Relaxed structures from a DFT study of these cases:
- RuO4 adsorbed on GaN(0001), with OH on three in four of the top Ga atoms and H2O on the rest
- the reaction O-H* + RuO4 → O-RuO3(OH)* on GaN(0001), with OH on three in four of the top Ga atoms and H2O on the rest

They can include metastable forms and reference structures, such as a clean host or a free molecule. Learned potentials proposed many of the starting structures, and made any amorphous part.

A slab (Ga48H24N48O16Ru), relaxed in r2SCAN+rVV10 with the first 57 atoms held:
137
Lattice="11.0056 0 0 -5.5028 9.5311 0 0 0 30" pbc="T T F"
H 1.828 0.011 6
H -0.904 1.588 6.001
H 1.827 3.166 6.001
H 7.331 3.188 6
H 4.599 4.765 6.001
H 7.33 6.343 6
H 1.828 6.365 6.001
H -0.904 7.942 6.001
H 1.828 9.52 6.001
N 7.339 0.003 7.021
N 4.586 1.588 6.954
N 10.085 1.588 7.021
N 1.836 3.18 7.021
N 7.339 3.174 7.02
N -0.917 4.766 6.954
N 4.582 4.765 7.021
N -3.667 6.357 7.02
N 1.836 6.351 7.021
N -0.921 7.942 7.021
N 4.586 7.942 6.954
N -3.667 9.528 7.02
Ga 3.708 0.068 7.604
Ga 0.917 1.588 7.64
Ga 6.341 1.589 7.604
Ga 3.708 3.109 7.604
Ga -1.795 3.245 7.604
Ga 0.839 4.766 7.604
Ga 6.42 4.765 7.64
Ga -1.795 6.286 7.604
Ga 3.708 6.422 7.604
Ga 0.917 7.942 7.64
Ga 6.342 7.943 7.604
Ga 3.708 9.463 7.604
N 3.668 0 9.56
N 9.171 0 9.56
N 0.917 1.588 9.56
N 6.42 1.588 9.56
N -1.834 3.177 9.56
N 3.668 3.177 9.56
N 0.917 4.766 9.56
N 6.42 4.766 9.56
N -1.834 6.354 9.56
N 3.668 6.354 9.56
N -4.586 7.943 9.56
N 0.917 7.943 9.56
Ga 1.834 0 10.198
Ga 7.337 0 10.198
Ga -0.917 1.588 10.198
Ga 4.586 1.588 10.198
Ga 1.834 3.177 10.198
Ga 7.337 3.177 10.198
Ga -0.917 4.766 10.198
Ga 4.586 4.766 10.198
Ga -3.668 6.354 10.198
Ga 1.834 6.354 10.198
Ga -0.917 7.943 10.198
Ga 4.586 7.943 10.198
N -0.914 1.603 12.133
N 1.836 3.172 12.142
N 7.335 3.165 12.146
N -0.917 4.774 12.141
N 4.585 4.77 12.142
N 7.339 6.341 12.134
N 1.829 6.355 12.141
N -0.912 7.942 12.144
N 4.586 7.955 12.137
N -3.668 9.524 12.131
N 1.826 9.527 12.149
N 4.589 1.591 12.152
Ga 9.169 0.021 12.774
Ga 0.918 1.576 12.777
Ga 6.417 1.581 12.821
Ga -1.831 3.191 12.795
Ga 3.671 3.178 12.785
Ga 0.913 4.763 12.786
Ga 6.424 4.755 12.783
Ga -1.836 6.358 12.804
Ga 3.664 6.369 12.767
Ga -4.578 7.93 12.771
Ga 0.915 7.938 12.813
Ga -1.835 9.528 12.789
N 9.182 0.041 14.71
N 0.929 1.567 14.706
N -1.832 3.206 14.734
N 3.671 3.197 14.75
N 6.414 4.739 14.717
N 0.921 4.751 14.73
N -1.85 6.362 14.746
N 3.675 6.389 14.714
N 6.425 7.916 14.707
N -1.843 9.529 14.721
N 6.411 1.565 14.792
N 0.919 7.922 14.762
Ga 1.824 3.16 15.302
Ga 4.594 4.792 15.292
Ga 4.598 7.982 15.271
Ga -0.9 1.626 15.37
Ga 4.56 1.578 15.395
Ga 7.347 3.161 15.384
Ga -0.913 4.784 15.409
Ga 1.843 6.336 15.38
Ga 7.323 6.338 15.389
Ga -0.931 7.947 15.396
Ga -3.667 9.509 15.365
Ga 1.857 9.504 15.404
O 4.234 1.659 17.21
O -0.614 1.803 17.175
O 1.883 2.869 17.221
O 7.552 3.329 17.207
O 4.457 5.028 17.211
O -0.607 5.089 17.192
O 2.152 6.083 17.188
O 7.064 6.13 17.211
O -0.965 8.219 17.209
O 4.681 8.229 17.195
O -3.973 9.383 17.18
O 2.239 9.375 17.201
H 2.705 2.311 17.414
H 7.286 5.19 17.385
H 3.535 5.478 17.383
H 3.863 8.747 17.443
H 5.541 8.746 17.383
H 1.044 2.38 17.46
H 5.196 5.597 17.524
H 4.312 0.767 17.586
H 9.615 2.188 17.603
H 1.39 5.627 17.583
H -3.295 8.847 17.618
H 6.916 2.812 17.715
H -0.892 7.368 17.661
H 1.546 8.906 17.68
H -1.296 4.763 17.782
O -3.023 7.914 19.483
O -2.592 5.169 19.559
O 5.818 6.172 19.737
Ru -3.563 6.441 20.095
O -3.421 6.511 21.768

A slab (Ga48H24N48O16Ru), relaxed in r2SCAN+rVV10 with the first 57 atoms held:
137
Lattice="11.0056 0 0 -5.5028 9.5311 0 0 0 30" pbc="T T F"
H 1.828 0.011 6
H -0.904 1.588 6.001
H 1.827 3.166 6.001
H 7.331 3.188 6
H 4.599 4.765 6.001
H 7.33 6.343 6
H 1.828 6.365 6.001
H -0.904 7.942 6.001
H 1.828 9.52 6.001
N 7.339 0.003 7.021
N 4.586 1.588 6.954
N 10.085 1.588 7.021
N 1.836 3.18 7.021
N 7.339 3.174 7.02
N -0.917 4.766 6.954
N 4.582 4.765 7.021
N -3.667 6.357 7.02
N 1.836 6.351 7.021
N -0.921 7.942 7.021
N 4.586 7.942 6.954
N -3.667 9.528 7.02
Ga 3.708 0.068 7.604
Ga 0.917 1.588 7.64
Ga 6.341 1.589 7.604
Ga 3.708 3.109 7.604
Ga -1.795 3.245 7.604
Ga 0.839 4.766 7.604
Ga 6.42 4.765 7.64
Ga -1.795 6.286 7.604
Ga 3.708 6.422 7.604
Ga 0.917 7.942 7.64
Ga 6.342 7.943 7.604
Ga 3.708 9.463 7.604
N 3.668 0 9.56
N 9.171 0 9.56
N 0.917 1.588 9.56
N 6.42 1.588 9.56
N -1.834 3.177 9.56
N 3.668 3.177 9.56
N 0.917 4.766 9.56
N 6.42 4.766 9.56
N -1.834 6.354 9.56
N 3.668 6.354 9.56
N -4.586 7.943 9.56
N 0.917 7.943 9.56
Ga 1.834 0 10.198
Ga 7.337 0 10.198
Ga -0.917 1.588 10.198
Ga 4.586 1.588 10.198
Ga 1.834 3.177 10.198
Ga 7.337 3.177 10.198
Ga -0.917 4.766 10.198
Ga 4.586 4.766 10.198
Ga -3.668 6.354 10.198
Ga 1.834 6.354 10.198
Ga -0.917 7.943 10.198
Ga 4.586 7.943 10.198
N -0.914 1.603 12.133
N 1.836 3.172 12.142
N 7.336 3.164 12.146
N -0.917 4.774 12.142
N 4.585 4.77 12.141
N 7.339 6.341 12.134
N 1.829 6.355 12.141
N -0.912 7.942 12.144
N 4.586 7.955 12.137
N -3.667 9.524 12.131
N 1.826 9.527 12.149
N 4.589 1.591 12.152
Ga 9.169 0.021 12.774
Ga 0.918 1.576 12.777
Ga 6.417 1.58 12.821
Ga -1.831 3.191 12.795
Ga 3.671 3.178 12.785
Ga 0.913 4.763 12.786
Ga 6.424 4.755 12.782
Ga -1.836 6.358 12.804
Ga 3.665 6.369 12.766
Ga -4.578 7.93 12.771
Ga 0.915 7.938 12.813
Ga -1.835 9.528 12.789
N 9.182 0.041 14.71
N 0.929 1.566 14.706
N -1.831 3.205 14.734
N 3.671 3.197 14.749
N 6.415 4.738 14.716
N 0.921 4.752 14.73
N -1.85 6.361 14.747
N 3.675 6.389 14.713
N 6.426 7.916 14.706
N -1.843 9.529 14.721
N 6.411 1.565 14.793
N 0.92 7.922 14.763
Ga 1.825 3.16 15.302
Ga 4.595 4.792 15.29
Ga 4.599 7.981 15.271
Ga -0.899 1.626 15.37
Ga 4.56 1.578 15.396
Ga 7.347 3.161 15.384
Ga -0.912 4.784 15.409
Ga 1.844 6.336 15.381
Ga 7.323 6.337 15.389
Ga -0.931 7.947 15.397
Ga -3.667 9.509 15.366
Ga 1.858 9.504 15.404
O 4.233 1.658 17.21
O -0.613 1.805 17.175
O 1.881 2.87 17.221
O 7.557 3.33 17.207
O 4.464 5.028 17.209
O -0.605 5.09 17.191
O 2.156 6.086 17.188
O 7.059 6.129 17.21
O -0.97 8.219 17.209
O 4.679 8.229 17.194
O -3.973 9.381 17.181
O 2.243 9.374 17.201
H 2.702 2.311 17.414
H 7.288 5.192 17.386
H 3.546 5.479 17.385
H 3.859 8.747 17.44
H 5.54 8.746 17.383
H 1.041 2.383 17.458
H 5.208 5.597 17.517
H 4.31 0.766 17.586
H 9.616 2.191 17.602
H 1.396 5.629 17.584
H -3.296 8.842 17.616
H 6.918 2.817 17.716
H -0.894 7.367 17.662
H 1.551 8.905 17.682
H -1.293 4.763 17.783
O -3.035 7.9 19.504
O -2.588 5.157 19.556
O 5.819 6.144 19.746
Ru -3.564 6.419 20.107
O -3.42 6.475 21.781

A slab (Ga48H24N48O16Ru), relaxed in r2SCAN+rVV10 with the first 57 atoms held:
137
Lattice="11.0056 0 0 -5.5028 9.5311 0 0 0 30" pbc="T T F"
H 1.828 0.011 6
H -0.904 1.588 6.001
H 1.827 3.166 6.001
H 7.331 3.188 6
H 4.599 4.765 6.001
H 7.33 6.343 6
H 1.828 6.365 6.001
H -0.904 7.942 6.001
H 1.828 9.52 6.001
N 7.339 0.003 7.021
N 4.586 1.588 6.954
N 10.085 1.588 7.021
N 1.836 3.18 7.021
N 7.339 3.174 7.02
N -0.917 4.766 6.954
N 4.582 4.765 7.021
N -3.667 6.357 7.02
N 1.836 6.351 7.021
N -0.921 7.942 7.021
N 4.586 7.942 6.954
N -3.667 9.528 7.02
Ga 3.708 0.068 7.604
Ga 0.917 1.588 7.64
Ga 6.341 1.589 7.604
Ga 3.708 3.109 7.604
Ga -1.795 3.245 7.604
Ga 0.839 4.766 7.604
Ga 6.42 4.765 7.64
Ga -1.795 6.286 7.604
Ga 3.708 6.422 7.604
Ga 0.917 7.942 7.64
Ga 6.342 7.943 7.604
Ga 3.708 9.463 7.604
N 3.668 0 9.56
N 9.171 0 9.56
N 0.917 1.588 9.56
N 6.42 1.588 9.56
N -1.834 3.177 9.56
N 3.668 3.177 9.56
N 0.917 4.766 9.56
N 6.42 4.766 9.56
N -1.834 6.354 9.56
N 3.668 6.354 9.56
N -4.586 7.943 9.56
N 0.917 7.943 9.56
Ga 1.834 0 10.198
Ga 7.337 0 10.198
Ga -0.917 1.588 10.198
Ga 4.586 1.588 10.198
Ga 1.834 3.177 10.198
Ga 7.337 3.177 10.198
Ga -0.917 4.766 10.198
Ga 4.586 4.766 10.198
Ga -3.668 6.354 10.198
Ga 1.834 6.354 10.198
Ga -0.917 7.943 10.198
Ga 4.586 7.943 10.198
N -0.915 1.602 12.133
N 1.837 3.172 12.139
N 7.336 3.165 12.146
N -0.917 4.774 12.142
N 4.584 4.771 12.141
N 7.339 6.34 12.133
N 1.829 6.358 12.142
N -0.913 7.94 12.144
N 4.586 7.955 12.137
N -3.667 9.524 12.131
N 4.591 1.59 12.151
N 1.825 9.527 12.151
Ga 9.169 0.021 12.776
Ga 0.917 1.576 12.774
Ga 6.419 1.581 12.823
Ga -1.832 3.191 12.796
Ga 3.671 3.177 12.782
Ga 0.915 4.763 12.782
Ga 6.424 4.755 12.782
Ga -1.837 6.357 12.805
Ga 3.665 6.37 12.766
Ga -4.579 7.93 12.769
Ga 0.913 7.938 12.819
Ga -1.834 9.528 12.789
N 9.182 0.04 14.712
N 0.928 1.568 14.702
N -1.832 3.204 14.736
N 3.671 3.195 14.745
N 6.413 4.738 14.716
N 0.926 4.752 14.723
N -1.853 6.359 14.748
N 3.675 6.391 14.714
N 6.426 7.918 14.704
N -1.84 9.529 14.72
N 6.414 1.568 14.797
N 0.914 7.922 14.773
Ga 1.826 3.16 15.299
Ga 4.592 4.79 15.286
Ga 4.601 7.982 15.274
Ga -0.898 1.625 15.371
Ga 4.561 1.579 15.394
Ga 7.348 3.165 15.391
Ga -0.907 4.783 15.399
Ga 1.844 6.336 15.381
Ga 7.318 6.339 15.39
Ga -0.939 7.945 15.406
Ga -3.665 9.512 15.358
Ga 1.859 9.505 15.408
O 4.241 1.663 17.209
O -0.605 1.798 17.175
O 1.882 2.873 17.217
O 7.552 3.352 17.216
O 4.445 5.011 17.202
O -0.547 5.071 17.171
O 2.16 6.088 17.189
O 7.041 6.129 17.21
O -1.04 8.207 17.222
O 4.693 8.229 17.199
O -3.953 9.387 17.174
O 2.251 9.377 17.203
H 2.702 2.314 17.413
H 7.263 5.187 17.379
H 3.524 5.472 17.374
H 5.556 8.739 17.392
H 3.88 8.755 17.447
H 1.041 2.385 17.454
H 5.194 5.566 17.518
H 4.312 0.771 17.586
H 9.636 2.205 17.604
H 1.397 5.628 17.579
H -3.267 8.843 17.586
H 6.891 2.867 17.724
H -0.922 7.363 17.679
H 1.568 8.906 17.695
H -1.266 4.876 17.782
O -2.149 5.887 19.468
O -4.029 7.935 19.61
O 6.148 5.28 19.725
Ru -3.634 6.376 20.105
O -3.484 6.405 21.779

A slab (Ga48H24N48O16Ru), relaxed in r2SCAN+rVV10 with the first 57 atoms held:
137
Lattice="11.0056 0 0 -5.5028 9.5311 0 0 0 30" pbc="T T F"
H 1.828 0.011 6
H -0.904 1.588 6.001
H 1.827 3.166 6.001
H 7.331 3.188 6
H 4.599 4.765 6.001
H 7.33 6.343 6
H 1.828 6.365 6.001
H -0.904 7.942 6.001
H 1.828 9.52 6.001
N 7.339 0.003 7.021
N 4.586 1.588 6.954
N 10.085 1.588 7.021
N 1.836 3.18 7.021
N 7.339 3.174 7.02
N -0.917 4.766 6.954
N 4.582 4.765 7.021
N -3.667 6.357 7.02
N 1.836 6.351 7.021
N -0.921 7.942 7.021
N 4.586 7.942 6.954
N -3.667 9.528 7.02
Ga 3.708 0.068 7.604
Ga 0.917 1.588 7.64
Ga 6.341 1.589 7.604
Ga 3.708 3.109 7.604
Ga -1.795 3.245 7.604
Ga 0.839 4.766 7.604
Ga 6.42 4.765 7.64
Ga -1.795 6.286 7.604
Ga 3.708 6.422 7.604
Ga 0.917 7.942 7.64
Ga 6.342 7.943 7.604
Ga 3.708 9.463 7.604
N 3.668 0 9.56
N 9.171 0 9.56
N 0.917 1.588 9.56
N 6.42 1.588 9.56
N -1.834 3.177 9.56
N 3.668 3.177 9.56
N 0.917 4.766 9.56
N 6.42 4.766 9.56
N -1.834 6.354 9.56
N 3.668 6.354 9.56
N -4.586 7.943 9.56
N 0.917 7.943 9.56
Ga 1.834 0 10.198
Ga 7.337 0 10.198
Ga -0.917 1.588 10.198
Ga 4.586 1.588 10.198
Ga 1.834 3.177 10.198
Ga 7.337 3.177 10.198
Ga -0.917 4.766 10.198
Ga 4.586 4.766 10.198
Ga -3.668 6.354 10.198
Ga 1.834 6.354 10.198
Ga -0.917 7.943 10.198
Ga 4.586 7.943 10.198
N 7.325 0.006 12.147
N -0.909 1.598 12.13
N 1.845 3.175 12.143
N -0.916 4.778 12.134
N 7.328 6.337 12.138
N 1.832 6.355 12.133
N -0.915 7.94 12.139
N 4.582 7.95 12.134
N -3.665 9.527 12.128
N 4.59 1.594 12.163
N 7.332 3.171 12.151
N 4.588 4.758 12.156
Ga 9.166 0.016 12.756
Ga 0.929 1.583 12.771
Ga 6.418 1.591 12.838
Ga -1.83 3.195 12.772
Ga 3.669 3.172 12.825
Ga 0.915 4.763 12.785
Ga 6.422 4.753 12.814
Ga -1.845 6.357 12.793
Ga 3.665 6.357 12.765
Ga -4.582 7.936 12.763
Ga 0.917 7.938 12.792
Ga -1.833 9.529 12.788
N 9.175 0.034 14.698
N 0.937 1.574 14.703
N -1.808 3.201 14.697
N 0.922 4.759 14.715
N -1.871 6.359 14.733
N 3.672 6.374 14.705
N 0.922 7.929 14.731
N 6.412 7.932 14.692
N -1.845 9.52 14.717
N 6.425 1.584 14.819
N 3.666 3.18 14.813
N 6.416 4.738 14.771
Ga -0.893 1.614 15.261
Ga 4.589 7.965 15.259
Ga 1.812 3.173 15.386
Ga -0.909 4.797 15.395
Ga 4.586 4.786 15.354
Ga 1.833 6.34 15.359
Ga 7.311 6.349 15.394
Ga -0.926 7.931 15.363
Ga -3.673 9.507 15.359
Ga 1.846 9.505 15.381
Ga 4.562 1.562 15.455
Ga 7.385 3.188 15.452
O 5.631 2.94 17.087
O 4.017 1.156 17.231
O -0.791 1.859 17.187
O 1.48 3.033 17.198
O 8.152 3.437 17.15
O -0.619 5.208 17.165
O 4.426 5.234 17.241
O 2.118 6.2 17.184
O 6.916 6.285 17.199
O -0.846 8.12 17.184
O 4.515 8.236 17.182
O -4.067 9.244 17.157
O 2.226 9.393 17.187
H 4.175 0.196 17.421
H 0.101 2.336 17.369
H 9.444 2.459 17.424
H 3.507 5.715 17.377
H 3.638 8.743 17.365
H 5.329 8.77 17.415
H 5.227 5.781 17.469
H 1.402 5.669 17.572
H -3.901 7.15 17.591
H -0.786 7.236 17.58
H 1.911 0.343 17.71
H -1.373 4.885 17.672
H 1.527 8.943 17.679
H 2.227 2.806 17.767
H 7.58 3.853 17.806
Ru 5.186 2.468 18.693
O 5.707 0.947 19.192
O 3.603 2.807 19.184
O 6.148 3.545 19.58

A slab (Ga48H24N48O16Ru), relaxed in r2SCAN+rVV10 with the first 57 atoms held:
137
Lattice="11.0056 0 0 -5.5028 9.5311 0 0 0 30" pbc="T T F"
H 1.828 0.011 6
H -0.904 1.588 6.001
H 1.827 3.166 6.001
H 7.331 3.188 6
H 4.599 4.765 6.001
H 7.33 6.343 6
H 1.828 6.365 6.001
H -0.904 7.942 6.001
H 1.828 9.52 6.001
N 7.339 0.003 7.021
N 4.586 1.588 6.954
N 10.085 1.588 7.021
N 1.836 3.18 7.021
N 7.339 3.174 7.02
N -0.917 4.766 6.954
N 4.582 4.765 7.021
N -3.667 6.357 7.02
N 1.836 6.351 7.021
N -0.921 7.942 7.021
N 4.586 7.942 6.954
N -3.667 9.528 7.02
Ga 3.708 0.068 7.604
Ga 0.917 1.588 7.64
Ga 6.341 1.589 7.604
Ga 3.708 3.109 7.604
Ga -1.795 3.245 7.604
Ga 0.839 4.766 7.604
Ga 6.42 4.765 7.64
Ga -1.795 6.286 7.604
Ga 3.708 6.422 7.604
Ga 0.917 7.942 7.64
Ga 6.342 7.943 7.604
Ga 3.708 9.463 7.604
N 3.668 0 9.56
N 9.171 0 9.56
N 0.917 1.588 9.56
N 6.42 1.588 9.56
N -1.834 3.177 9.56
N 3.668 3.177 9.56
N 0.917 4.766 9.56
N 6.42 4.766 9.56
N -1.834 6.354 9.56
N 3.668 6.354 9.56
N -4.586 7.943 9.56
N 0.917 7.943 9.56
Ga 1.834 0 10.198
Ga 7.337 0 10.198
Ga -0.917 1.588 10.198
Ga 4.586 1.588 10.198
Ga 1.834 3.177 10.198
Ga 7.337 3.177 10.198
Ga -0.917 4.766 10.198
Ga 4.586 4.766 10.198
Ga -3.668 6.354 10.198
Ga 1.834 6.354 10.198
Ga -0.917 7.943 10.198
Ga 4.586 7.943 10.198
N -0.913 1.602 12.133
N 1.835 3.171 12.145
N 7.336 3.165 12.141
N -0.915 4.776 12.142
N 4.588 4.77 12.14
N 7.34 6.343 12.135
N 1.827 6.354 12.142
N -0.915 7.943 12.146
N 4.586 7.954 12.136
N -3.67 9.528 12.135
N 1.826 9.524 12.146
N 4.589 1.589 12.151
Ga 9.168 0.021 12.771
Ga 0.915 1.578 12.786
Ga 6.421 1.58 12.813
Ga -1.831 3.193 12.791
Ga 3.673 3.178 12.779
Ga 0.913 4.763 12.792
Ga 6.428 4.754 12.782
Ga -1.835 6.357 12.807
Ga 3.664 6.368 12.763
Ga -4.579 7.932 12.772
Ga 0.913 7.936 12.815
Ga -1.838 9.528 12.792
N 3.654 0.001 14.729
N 9.179 0.039 14.704
N 0.923 1.572 14.726
N -1.832 3.206 14.722
N 3.679 3.196 14.742
N 0.923 4.748 14.741
N 6.422 4.738 14.715
N 3.674 6.385 14.707
N 6.424 7.919 14.708
N 6.418 1.564 14.777
N -1.848 6.359 14.752
N 0.914 7.919 14.765
Ga 1.833 3.16 15.307
Ga 4.599 4.793 15.28
Ga 4.593 7.979 15.264
Ga -0.909 1.625 15.374
Ga 4.576 1.578 15.369
Ga 7.352 3.161 15.389
Ga -0.919 4.777 15.414
Ga 1.847 6.335 15.391
Ga 7.325 6.336 15.386
Ga -0.935 7.947 15.403
Ga -3.676 9.51 15.378
Ga 1.856 9.503 15.399
O 4.314 1.683 17.205
O -0.806 1.864 17.193
O 2.071 2.879 17.21
O 7.589 3.223 17.208
O -0.747 5.117 17.209
O 4.613 5.065 17.197
O 2.196 6.114 17.188
O 6.973 6.255 17.203
O -1.016 8.193 17.218
O 4.626 8.222 17.185
O -3.998 9.431 17.198
O 2.215 9.353 17.198
H 9.322 2.206 17.449
H 2.968 2.358 17.353
H 3.748 5.532 17.426
H 5.435 5.623 17.395
H 3.79 8.727 17.428
H 5.461 8.746 17.402
H 4.334 0.792 17.589
H 1.354 2.337 17.593
H 7.488 5.527 17.583
H 1.443 5.682 17.617
H -3.371 8.818 17.609
H 6.88 2.787 17.696
H -0.979 7.333 17.661
H 1.535 8.851 17.663
H -1.009 4.376 17.768
O 9.677 0.305 19.64
O 1.04 1.748 19.612
O -1.395 3.084 19.682
Ru -0.553 1.703 20.162
O -0.518 1.679 21.842

A slab (Ga48H24N48O12), relaxed in r2SCAN+rVV10 with the first 57 atoms held:
132
Lattice="11.0056 0 0 -5.5028 9.5311 0 0 0 30" pbc="T T F"
H 1.828 0.011 6
H -0.904 1.588 6.001
H 1.827 3.166 6.001
H 7.331 3.188 6
H 4.599 4.765 6.001
H 7.33 6.343 6
H 1.828 6.365 6.001
H -0.904 7.942 6.001
H 1.828 9.52 6.001
N 7.339 0.003 7.021
N 4.586 1.588 6.954
N 10.085 1.588 7.021
N 1.836 3.18 7.021
N 7.339 3.174 7.02
N -0.917 4.766 6.954
N 4.582 4.765 7.021
N -3.667 6.357 7.02
N 1.836 6.351 7.021
N -0.921 7.942 7.021
N 4.586 7.942 6.954
N -3.667 9.528 7.02
Ga 3.708 0.068 7.604
Ga 0.917 1.588 7.64
Ga 6.341 1.589 7.604
Ga 3.708 3.109 7.604
Ga -1.795 3.245 7.604
Ga 0.839 4.766 7.604
Ga 6.42 4.765 7.64
Ga -1.795 6.286 7.604
Ga 3.708 6.422 7.604
Ga 0.917 7.942 7.64
Ga 6.342 7.943 7.604
Ga 3.708 9.463 7.604
N 3.668 0 9.56
N 9.171 0 9.56
N 0.917 1.588 9.56
N 6.42 1.588 9.56
N -1.834 3.177 9.56
N 3.668 3.177 9.56
N 0.917 4.766 9.56
N 6.42 4.766 9.56
N -1.834 6.354 9.56
N 3.668 6.354 9.56
N -4.586 7.943 9.56
N 0.917 7.943 9.56
Ga 1.834 0 10.198
Ga 7.337 0 10.198
Ga -0.917 1.588 10.198
Ga 4.586 1.588 10.198
Ga 1.834 3.177 10.198
Ga 7.337 3.177 10.198
Ga -0.917 4.766 10.198
Ga 4.586 4.766 10.198
Ga -3.668 6.354 10.198
Ga 1.834 6.354 10.198
Ga -0.917 7.943 10.198
Ga 4.586 7.943 10.198
N -0.913 1.602 12.132
N 1.836 3.173 12.143
N 7.336 3.163 12.144
N -0.916 4.774 12.141
N 4.586 4.769 12.142
N 7.339 6.341 12.133
N 1.828 6.356 12.142
N -0.912 7.942 12.145
N 4.585 7.955 12.135
N -3.667 9.526 12.131
N 1.824 9.528 12.15
N 4.589 1.591 12.154
Ga 9.168 0.021 12.772
Ga 0.918 1.576 12.779
Ga 6.418 1.582 12.825
Ga -1.832 3.19 12.792
Ga 3.671 3.178 12.785
Ga 0.913 4.764 12.788
Ga 6.427 4.753 12.782
Ga -1.836 6.358 12.802
Ga 3.664 6.368 12.765
Ga -4.579 7.932 12.767
Ga 0.914 7.938 12.818
Ga -1.835 9.528 12.791
N 9.179 0.04 14.706
N 0.93 1.567 14.711
N -1.83 3.202 14.727
N 6.42 4.735 14.715
N 0.921 4.753 14.735
N -1.851 6.359 14.745
N 3.675 6.388 14.71
N 6.424 7.919 14.699
N -1.844 9.529 14.724
N 6.413 1.57 14.799
N 3.67 3.197 14.753
N 0.917 7.922 14.77
Ga 1.824 3.162 15.304
Ga 4.597 4.792 15.284
Ga 4.598 7.981 15.265
Ga -0.901 1.623 15.364
Ga 4.561 1.578 15.395
Ga 7.356 3.166 15.401
Ga -0.918 4.78 15.403
Ga 1.848 6.335 15.391
Ga 7.321 6.338 15.378
Ga -0.936 7.946 15.399
Ga -3.67 9.507 15.371
Ga 1.857 9.506 15.405
O 4.228 1.656 17.211
O -0.632 1.804 17.172
O 1.891 2.857 17.224
O 7.618 3.296 17.218
O -0.715 5.087 17.201
O 4.61 5.073 17.2
O 2.186 6.1 17.188
O 6.974 6.236 17.197
O -1.022 8.168 17.216
O 4.67 8.232 17.186
O -3.958 9.369 17.193
O 2.247 9.377 17.203
H 2.724 2.301 17.405
H 3.739 5.533 17.425
H 5.427 5.642 17.389
H 5.529 8.744 17.383
H 3.848 8.752 17.426
H 1.067 2.358 17.471
H 7.424 5.444 17.533
H 4.287 0.764 17.587
H 9.551 2.078 17.6
H 1.441 5.647 17.61
H -0.968 7.301 17.644
H -3.318 8.745 17.567
H 6.927 2.859 17.729
H -1.197 4.444 17.731
H 1.574 8.882 17.685

A slab (Ga48H24N48O12), relaxed in r2SCAN+rVV10 with the first 57 atoms held:
132
Lattice="11.0056 0 0 -5.5028 9.5311 0 0 0 30" pbc="T T F"
H 1.828 0.011 6
H -0.904 1.588 6.001
H 1.827 3.166 6.001
H 7.331 3.188 6
H 4.599 4.765 6.001
H 7.33 6.343 6
H 1.828 6.365 6.001
H -0.904 7.942 6.001
H 1.828 9.52 6.001
N 7.339 0.003 7.021
N 4.586 1.588 6.954
N 10.085 1.588 7.021
N 1.836 3.18 7.021
N 7.339 3.174 7.02
N -0.917 4.766 6.954
N 4.582 4.765 7.021
N -3.667 6.357 7.02
N 1.836 6.351 7.021
N -0.921 7.942 7.021
N 4.586 7.942 6.954
N -3.667 9.528 7.02
Ga 3.708 0.068 7.604
Ga 0.917 1.588 7.64
Ga 6.341 1.589 7.604
Ga 3.708 3.109 7.604
Ga -1.795 3.245 7.604
Ga 0.839 4.766 7.604
Ga 6.42 4.765 7.64
Ga -1.795 6.286 7.604
Ga 3.708 6.422 7.604
Ga 0.917 7.942 7.64
Ga 6.342 7.943 7.604
Ga 3.708 9.463 7.604
N 3.668 0 9.56
N 9.171 0 9.56
N 0.917 1.588 9.56
N 6.42 1.588 9.56
N -1.834 3.177 9.56
N 3.668 3.177 9.56
N 0.917 4.766 9.56
N 6.42 4.766 9.56
N -1.834 6.354 9.56
N 3.668 6.354 9.56
N -4.586 7.943 9.56
N 0.917 7.943 9.56
Ga 1.834 0 10.198
Ga 7.337 0 10.198
Ga -0.917 1.588 10.198
Ga 4.586 1.588 10.198
Ga 1.834 3.177 10.198
Ga 7.337 3.177 10.198
Ga -0.917 4.766 10.198
Ga 4.586 4.766 10.198
Ga -3.668 6.354 10.198
Ga 1.834 6.354 10.198
Ga -0.917 7.943 10.198
Ga 4.586 7.943 10.198
N 1.841 0.004 12.147
N -0.918 1.594 12.145
N 4.58 1.596 12.145
N 1.827 3.166 12.143
N 7.343 3.172 12.136
N -0.918 4.771 12.143
N 4.586 4.766 12.143
N 1.842 6.345 12.133
N 7.333 6.346 12.136
N -0.915 7.946 12.15
N 4.59 7.957 12.137
N 1.824 9.523 12.133
Ga 3.675 0.011 12.8
Ga 9.156 0.01 12.78
Ga 0.91 1.583 12.81
Ga 6.416 1.586 12.787
Ga -1.831 3.185 12.8
Ga 3.658 3.181 12.797
Ga 0.918 4.76 12.79
Ga 6.424 4.751 12.784
Ga -1.842 6.354 12.784
Ga 3.677 6.369 12.771
Ga -4.578 7.941 12.777
Ga 0.929 7.925 12.784
N 9.134 0.012 14.721
N 6.416 1.579 14.713
N -1.826 3.204 14.748
N 6.425 4.738 14.719
N 0.919 4.757 14.721
N -1.856 6.367 14.735
N 3.702 6.395 14.717
N -4.572 7.937 14.716
N 0.938 7.891 14.721
N 3.693 0.014 14.767
N 0.9 1.564 14.758
N 3.649 3.201 14.751
Ga 4.597 4.781 15.296
Ga -0.899 7.934 15.289
Ga 4.602 7.995 15.302
Ga 4.605 1.627 15.411
Ga 10.062 1.602 15.385
Ga 1.806 3.164 15.403
Ga 7.345 3.153 15.392
Ga -0.908 4.791 15.377
Ga 1.869 6.312 15.386
Ga 7.318 6.339 15.371
Ga -3.65 9.524 15.379
Ga 1.796 9.517 15.369
O 9.904 1.451 17.216
O 4.773 1.792 17.222
O 7.444 3.016 17.213
O 1.749 3.227 17.233
O 4.668 5.11 17.199
O -0.925 5.192 17.183
O 2.243 6.059 17.179
O 7.024 6.285 17.197
O -0.694 7.832 17.216
O 4.824 8.413 17.199
O 1.463 9.251 17.169
O -3.797 9.464 17.216
H 3.809 5.61 17.406
H 5.515 5.63 17.397
H -0.647 6.858 17.448
H 0.193 8.321 17.392
H 5.806 8.595 17.37
H 4.44 9.338 17.368
H 9.105 1.932 17.503
H 6.558 2.787 17.543
H 1.801 5.258 17.504
H 6.828 0.551 17.639
H 4.006 2.241 17.603
H 1.363 2.419 17.598
H 7.631 5.656 17.613
H -0.499 4.517 17.724
H -3.037 9.063 17.651
